First-principles data

intermetallic Ca5PdAg4 in P4/mmm, under uniaxial strain of +1% in the [100] direction, other dimensions fixed; PBEsol; average DOS within approximately ±0.2 eV of the Fermi level 0.593 states/eV per atom; strain energy 0.526 meV atom⁻¹; uniaxial stress σ (positive in tension) 0.617 GPa